Calculated properties

formula  symmetry  system  theory  remark  result
β-Ga2O3  C2/m  Fe_Ga-Li_Ga pair, charge -1, spin 2, on the Ga site with 4 O at a mean 1.84 Å and the Ga site with 6 O at a mean 2.00 Å, about C1 symmetry, nucleus: Fe with 6 O at 1.70 to 2.12 Å, part of the defect and with the most spin  DD-PBE0 on HSE06 geometries  transition-metal guests' couplings missed their lab check; the orbital term is left out, and may be large  isotropic hyperfine constant a of iron-57 -20.1 MHz; iron-57 axial hyperfine constant (A∥ − A_iso)/2 -4.21 MHz
Ru(dmpd)2 adsorbed on Ru(10-15) precovered with 11.8 H per nm²  -  1.69 nm² cell, dmpd: 2,4-dimethylpentadienyl  rev-vdW-DF2  this method missed its lab check on clean surfaces; an adsorbed state may be short-lived  adsorption energy E_ads (negative = bound) -2.34 eV
breakup of surface-bound RhCl(PF3)2 into adsorbed RhCl(PF3) and PF3 fragments on the (111) face of rhodium already carrying 7.6 CO per square nanometer  -  slab cell with a surface area of 1.57 nm²  harmonic transition-state theory on rev-vdW-DF2  this method missed its lab check on clean surfaces' barriers; the barrier may be too high, as the path starts above the reactants' lowest state; an earlier saddle may be higher; may be too fast, as any rise to the separated fragments isn't counted  log10 k_fwd (s⁻¹) at 200 °C 8.0; log10 k_fwd (s⁻¹) at 300 °C 8.8; log10 k_fwd (s⁻¹) at 400 °C 9.3; log10 of the reactive sticking coefficient at 300 °C, neglecting site blocking by the layer 0.0
gaseous Co(vtms)(CO)2(NO)  -  name: dicarbonyl(nitrosyl)(vinyltrimethylsilane)cobalt  binary-encounter-Bethe (BEB) theory on G0W0 levels//ωB97X-D3(BJ)  not checked against measurements; spin-contaminated  total electron-impact ionization cross section at 8 eV 0.0142 Å²; total electron-impact ionization cross section at 10 eV 0.492 Å²; total electron-impact ionization cross section at 12 eV 1.49 Å²; total electron-impact ionization cross section at 15 eV 3.81 Å²; total electron-impact ionization cross section at 20 eV 9.99 Å²; total electron-impact ionization cross section at 30 eV 19.7 Å²
gaseous Fe(CO)4(N2)  -  name: tetracarbonyl(dinitrogen)iron  ωB97M-V//ωB97X-D3(BJ)  -  contribution of iron 3d atomic orbitals to the molecular orbital holding the excess electron in the dissociated anion 51 %; contribution of carbon 2p atomic orbitals to the molecular orbital holding the excess electron in the dissociated anion 26 %; contribution of oxygen 2p atomic orbitals to the molecular orbital holding the excess electron in the dissociated anion 17 %; root-mean-square radius of the orbital occupied by the excess electron in the dissociated anion 1.6 Å
Ge4SeS3  P-1  N_S, ordered alloy, Wyckoff position 2i, coordinated by 3 Ge at an average distance of 2.44 Å  DD-RSH-CAM  this charge state isn't settled  nearest-neighbour distance dNN of N (neighbour: Ge), charge +1 1.91 Å; off-center distance of the N dopant, charge state +1 0.55 Å; nearest-neighbour distance dNN of N (neighbour: Ge), charge -1 1.91 Å; off-center distance of the N dopant, charge state -1 0.41 Å
V_O near the interfaces of SiO2 on polar-terminated GaN  -  1.1 Å into the amorphous SiO2 from interface 2, the N face, (000-1), of GaN against SiO2, total charge 0, reaction: Si-Si + HF → Si-F + H-Si  HISS  one path at one site in one model; not checked against measurements  energy of the reaction-path starting point relative to the neutral site and HF at infinite separation -0.32 eV; ΔEFS vs. neutral site + HF(g) -0.31 eV
gas-phase dissociation MgCp(NEt2) → MgCp + NEt2  -  -  B2GP-PLYP-D3(BJ)//ωB97X-D3(BJ)  not checked against measurements  bond strength (BDE, 0 K) 3.04 eV
HfB2  P6/mmm  vacancy-assisted W migration, on the Hf sublattice, in a pair with one Hf vacancy  optB86b-vdW on r²SCAN geometries  not checked against measurements; may not be converged with the cell's size  vacancy–solute binding energy, positive for attraction 0.64 eV
amorphous 1:3:2 indium-gallium-zinc oxide  -  O atom (bonded to 1 Ga and 3 Zn; 2.83 Å from the defect) at an O vacancy (charge 0; the missing O was bonded to 1 Ga and 3 Zn; nearest metals Zn at 1.2 Å, Ga at 1.4 Å, Zn at 3.0 Å, Zn at 3.2 Å and Ga at 3.2 Å)  HSE06 on r²SCAN geometries  such values missed their lab check; a learned potential made the glass; includes a lasting rearrangement of the glass  C_Q(¹⁷O) -2.68 MHz
gaseous WO(OMe)2  -  name: dimethoxooxotungsten  G0W0@ωB97X-D3(BJ)//ωB97X-D3(BJ)  not checked against measurements  binding energy of occupied level 7 counted down from the HOMO, degenerate levels counted once 16.2 eV; binding energy of occupied level 8 counted down from the HOMO, degenerate levels counted once 16.8 eV; binding energy of occupied level 9 counted down from the HOMO, degenerate levels counted once 22.9 eV; binding energy of occupied level 10 counted down from the HOMO, degenerate levels counted once 27.6 eV; binding energy of occupied level 11 counted down from the HOMO, degenerate levels counted once 31.3 eV
amorphous 1:3:6 indium-gallium-zinc oxide  -  O atom (bonded to 1 Ga and 2 Zn; 3.26 Å from the defect) at an O vacancy holding two H (charge 0; as two H on metals; the missing O was bonded to 4 Zn; nearest metals Zn at 1.8 Å, Zn at 2.1 Å, Zn at 2.4 Å, Zn at 2.8 Å and Ga at 3.4 Å)  LAK on r²SCAN geometries  such values missed their lab check; a learned potential made the glass  C_Q(¹⁷O) 4.71 MHz
amorphous 1:4:1 indium-gallium-zinc oxide  -  O atom (neighbours Ga at 1.93 Å (which has 4 O), Ga at 1.94 Å (4 O), In at 2.33 Å (5 O), In at 2.41 Å (5 O); 2.8 Å from the defect) at an O vacancy (charge +2; the missing O was bonded to 3 Ga; nearest metals Ga at 1.7 Å, Ga at 2.3 Å, Ga at 2.3 Å, Ga at 3.4 Å and Ga at 3.6 Å)  LAK ΔSCF on r²SCAN geometries  not checked against measurements; a learned potential made the glass; without the cell's charged background, about 0.2 eV higher per unit of positive charge  ΔEB(O 1s) with respect to the pristine-film O average 0.71 eV
amorphous 2:1:2 indium-gallium-zinc oxide  -  Ga atom (bonded to 5 O; to 4 O without the defect; 3.13 Å from the defect) at interstitial H (charge +1; as a hydroxyl; nearest metals Zn at 2.4 Å, Zn at 2.5 Å, Zn at 2.5 Å, In at 2.6 Å and In at 3.0 Å)  LAK on r²SCAN geometries  such values missed their lab check; a learned potential made the glass; includes a lasting rearrangement of the glass  quadrupole interaction constant C_Q of the ⁷¹Ga nucleus -22.4 MHz
(0001) face of hexagonal-phase La2O3 after hydroxylation, with OH at an areal density of 10.0 nm⁻²  -  surface O atom (bonded to H and 2 La, and to Al of the adsorbate; donating an H bond to O; 0.1 Å above the adsorbate-free surface's top heavy atom) beside the adsorbed product of the step O-AlMe(OiPr)* + H2O → O-Al(OH)(OiPr)* + CH4 (earlier: AlMe2(OiPr) monomer binds at O-H and loses Me as CH4), adsorption density 0.83 nm⁻²  HSE06 ΔSCF on r²SCAN+rVV10 geometries  its lab check passed, but had no case like this; one of several forms of this termination; the surface is metastable, as it has a lower form; the product may have lower forms; a little less sure, as it converged slowly  O 1s core-level binding energy (CLBE, from the surface's pre-adsorption vacuum level, aligned to one measured peak) 535.26 eV
the aqueous cleavage of the Zr-O bond of ZrF3-OZr(OH)3 (a cluster model of ZrO2) by H2O2 (keeping its O-O bond)  -  3 further explicit waters, etchant at 1 mol/L, a path on which the metal first binds the new group  ωB97M-V/C-PCM//B3LYP-D4  this method missed its lab check; the metal has fewer neighbors than in many solids, so may react far more easily than its film; the metal may hold too few waters; ωB97M-V's barriers on metals are below measured ones; forms with a further bridge, which can be much lower, were left out  largest free energy barrier at 25 °C measured from the reactants or any preceding minimum 64.0 kJ mol⁻¹; log₁₀(k_TST/s⁻¹) per bond (25 °C, [etchant] = 1 M) 1.6
a-GaZnO (Ga:Zn = 1:2)  -  O atom (bonded to 1 Ga and 2 Zn; 2.93 Å from the defect) at an O vacancy with one H 3.9 Å away (charge -1; as H on metal; the missing O was bonded to 4 Zn; the metals nearest to the vacant site are Zn at 1.6 Å, Zn at 1.8 Å, Zn at 1.9 Å, Zn at 2.1 Å and Zn at 2.9 Å)  LAK on r²SCAN geometries  such values missed their lab check; a learned potential made the glass; it may ionize in a larger cell; metals trap two of the electrons, and in HSE06 such forms are almost never as stable as charge +1  C_Q(¹⁷O) 5.13 MHz
additional palladium atom in the amorphous TaB2 matrix  -  inserted into the largest voids, then relaxed, average over sites  DFT-r2SCAN  not checked against measurements; a learned potential made the glass; the glass settled further at some sites  formation energy in the Pd-rich limit (bulk Pd reference) 0.80 eV
clean, 2×1-reconstructed (001) face of silicon  -  band of the wag of GeH2 bonded to two Ge (one mode per cell) at the reacting site after the step Ge2H6(g) → Ge2H5* + H* (at the two atoms of one dimer (bare Si and bare Ge)), 2.4 nm² per periodic cell  DFT-PBEsol  not checked against measurements; the product may have lower forms  IR intensity per cell with the field normal to the surface 4.0 km/mol
monoclinic HfO2  -  Ti_Hf-H_i pair, spin-polarized, total moment 0 μB at charge state +1 and 1 μB at charge state 0, not the lowest-energy structure but a metastable one at charge state +1  DFT-r2SCAN  such values missed their lab check  PL FWHM (0 K, electron capture, initial charge +1) 0.53 eV
aqueous cleavage of the Ge-Ge bond of GeH2-Ge on an edge of a ten-atom cage cut from germanium and capped with H, as on a (100) face (a cluster model of germanium) by HF2⁻  -  reactants plus 3 explicit H2O, etchant conc. 1 M, direct non-adduct route  PBE0-D3(BJ)/SMD//B3LYP-D4  this method missed its lab check  ΔG(separated reactants → reactant complex) at 25 °C 25.1 kJ mol⁻¹; Gibbs free energy change from the separated reactants to the bond-cleaved intermediate bearing a new group on the central atom at 25 °C 131.9 kJ mol⁻¹; Gibbs energy ΔG of transition state 2 (transfer of hydrogen) relative to the infinitely separated reactants at 25 °C 140.8 kJ mol⁻¹; Gibbs free energy change from the separated reactants to the product complex at 25 °C 62.9 kJ mol⁻¹
SiHCl3* → SiHCl2* + Cl* on CsCl-type RuSi(110), Ru/Si termination, 16.5 Ru per nm² precoverage  -  slab cell with a surface area of 0.97 nm²  harmonic transition-state theory on optB88-vdW//rev-vdW-DF2  the same calculation in rev-vdW-DF2 missed its lab check on clean surfaces' barriers; the program warned about an electronic state; an adsorbed state may be short-lived; it may split as it lands; the saddle is mainly another motion than the bond's breaking; further bonds break past the saddle  log10 k_fwd (s⁻¹) at 200 °C 11.5; log10 k_fwd (s⁻¹) at 300 °C 11.6; log10 k_fwd (s⁻¹) at 400 °C 11.8
CC(O)CC(CF2)O* dissociating to CCCC(CF2)O* + O* on Al/Cu-terminated η2-CuAl(001) (b < c < a)  -  -  harmonic transition-state theory on optB88-vdW//rev-vdW-DF2  the same calculation in rev-vdW-DF2 missed its lab check on barriers; the surface itself rearranges  log10 k_fwd (s⁻¹) at 200 °C 3.5; log10 k_fwd (s⁻¹) at 300 °C 5.2; log10 k_fwd (s⁻¹) at 400 °C 6.5; base-10 logarithm of the per-site reverse rate constant in s⁻¹ at 300 °C and unit coverages -3.6
stibnite Sb2S3  Pnma  W_i  DD-RSH-CAM  this charge state isn't settled  nearest-neighbour distance dNN of W (neighbour: S), charge -4 2.31 Å